First-principles data

cleavage of CH3CH(CH3)NH* into CH3CH(CH3)N* and H* on Al/Cu-terminated η2-CuAl(001) (setting with b shortest and a longest) | harmonic transition-state theory on r²SCAN+rVV10//rev-vdW-DF2 (remark: the same calculation in rev-vdW-DF2 missed its lab check on barriers) | log10(k_1/s⁻¹), forward step, T = 200 °C: -1.5 | log10(k_1/s⁻¹), forward step, T = 300 °C: 1.1 | log10(k_1/s⁻¹), forward step, T = 400 °C: 2.9 | log10 of the reverse rate constant in s⁻¹ at 300 °C, per site at unit coverages: 5.7